DFT results

An In atom (bonded to 5 O; to 6 O without the defect; 2.48 Å from the defect) at an O vacancy holding one H (charge -1; as H on metal; the missing O was bonded to 1 In, 2 Ga and 1 Zn; nearest metals Zn at 1.8 Å, Ga at 2.2 Å, Ga at 2.4 Å, In at 2.5 Å and Ga at 2.9 Å) in am-InGaZnO4 was studied in LAK on r²SCAN geometries (remark: such values missed their lab check, which had only other elements; a learned potential made the glass; it may ionize in a larger cell; metals trap two of the electrons, and in HSE06 such forms are almost never as stable as charge +1; includes a lasting rearrangement of the glass), where its quadrupole coupling C_Q of ¹¹⁵In equals 330 MHz.